Crystal  Space group  Functional  Remark  Enthalpy of formation [eV per atom]  experiment
Al$_3$Ga$_4$P$_7$  #119  N12  -  -0.47  -
In$_2$LaMgPd$_4$  #166  HSE06  doubtful: it includes the strain energy of another functional's geometry  -0.86  -
Cl$_4$W  #12  HSE06+D3(BJ)  doubtful: it includes the strain energy of another functional's geometry  -0.91  formation enthalpy = -443.1 kJ/mol (298 K)
Hf$_2$Se$_3$  #148  PBEsol  -  -1.29  -